Calculated properties

DFT-PBE predicts that a neutral germanium monovacancy (next to 1 Ge and 3 Si) in ordered Ge0.375Si0.625 (C2/c) (supercell size: 32 atoms) has a calculated energy gap between occupied and unoccupied states of 0.000 eV.

r2SCAN+D3(BJ) gives a neutral Mo vacancy (site 4 of 4) in Mo4SSe7 (P3m1) (36-atom cell) a calculated energy gap between occupied and unoccupied states of 0.000 eV.

hybrid DFT (HSE06) gives phosphorus on the sulfur site (site 2 of 7) in ordered GeS1.75Se0.25 (P3m1) (with 3.57% phosphorus) (remark: doubtful: the step to a band edge, which was taken from another method's bands, may not hold here) a calculated energy gap between occupied and unoccupied states of 0.000 eV.

PBE0 predicts that vanadium on the cadmium site in ordered Mg0.5Cd0.5Te (R3m) (1 out of 7) has a calculated energy gap between occupied and unoccupied states of 2.383 eV.

optB88-vdW gives a neutral Te interstitial in GeSb2Te4 (R3m) (28-atom cell) a calculated energy gap between occupied and unoccupied states of 0.000 eV.

vdW-DF-cx gives neutral antisite tellurium on the zinc sublattice in ordered Cd0.75Zn0.25Se0.25Te0.75 (R3m) (supercell size: 32 atoms) a calculated energy gap between occupied and unoccupied states of 0.016 eV.

DFT (LDA) predicts that a neutral Li interstitial in zinc-blende GaAs (F-43m) (32-atom cell) has a calculated energy gap between occupied and unoccupied states of 0.000 eV.

hybrid DFT (HSE06) gives carbon on the nitrogen site (site 2 of 8) in ordered Sn1.5Ge0.5SiN4 (Pm) (with 6.25% carbon) a calculated energy gap between occupied and unoccupied states of 1.874 eV, a net spin magnetic moment per cell of 1 μB and a largest on-site spin moment of 0.409 μB.

HSE06@PBE gives a neutral nitrogen interstitial in Ge2SiN4 (Cc) (supercell size: 28 atoms) a calculated energy gap between occupied and unoccupied states of 1.530 eV, a net spin magnetic moment per cell of 1 μB and a largest on-site spin moment of 0.176 μB.

GFN1-xTB (tight binding) gives WMo3S4Se4 (P3m1) (remark: doubtful: it relaxed to a cell whose proportions differ from the given one's by over 8%) a calculated energy gap between occupied and unoccupied states of 0.087 eV.

DFT-PBE predicts that a neutral Si vacancy (next to 2 Ge and 2 Si) in GeSi2 (Imm2) (30-atom cell) (remark: doubtful: the moment doesn't fit the electron count, so bands are partly filled on this k-mesh) has a calculated energy gap between occupied and unoccupied states of 0.000 eV.

SCAN predicts that neutral antisite gallium on the aluminum sublattice in ordered In0.25Ga0.5Al0.25As (Pm) (supercell size: 32 atoms) has a calculated energy gap between occupied and unoccupied states of 0.151 eV.